formula; space group; theory; remark; net magnetic moment [μB/atom]
clinopyroxene CaZnGe2O6; C2/c; r2SCAN; -; 0.00
Ni3Zr8IrN8Se8; R-3m; r2SCAN; the magnetic order is undecided; 0.19
Ni5O2(OH)4F2; P2/m; r2SCAN+U; -; 0.12
CaGeN2; Pca21; HSE06; -; 0.00
Cr1 O5 P1; P4/n; SCAN; the magnetic order is undecided; 0.14
As7 Ni7 Rh1 S1 Se8; P1; r2SCAN; -; 0.00
Ba3Sc10Ru8; P4/mmm; r2SCAN; the magnetic order is undecided; 0.02
BaCaZn2Ga2O7; Pc; r2SCAN; -; 0.00
Be1 Cu2 Si1 Te4; Pc; r2SCAN+rVV10; -; 0.00
Ag1 Li1 S3 Si1; C2221; r2SCAN+rVV10; -; 0.00
Al7 As6 Li1 S2; Pbam; r2SCAN+rVV10; -; 0.00
C6 Na2 O6 Ta3 Zr6; C2/m; r2SCAN; -; 0.00
Ge1 I2 Sr3; C2/m; r2SCAN+rVV10; -; 0.00
Ni1 Pt3 W2; Pmm2; r2SCAN; -; 0.00
Bi2 O4 Sr1; P42/mbc; r2SCAN+rVV10; -; 0.00
Cd2 Mg1 O3; Cmc21; r2SCAN; -; 0.00
GeSi2N4; P21/m; r2SCAN; -; 0.00
As1 Cs8 O35 Ta1 Ti12 Zr3; P1; r2SCAN; -; 0.00
Ag1 Se6 Ti3; P-31m; HSEsol; the magnetic order is undecided; 0.00
As1 Cs9 Te3; P2/m; r2SCAN+rVV10; -; 0.00
B1 O4 Sb1; I41/amd; r2SCAN; -; 0.00
Ga1 In3 Ni4 Ta4; P-43m; PBEsol; -; 0.00
Cu2 Ni2 Sn1 Zn3; I-42d; HSE06; -; 0.00
Li1 O8 P2 Sb1; C2/m; r2SCAN; -; 0.00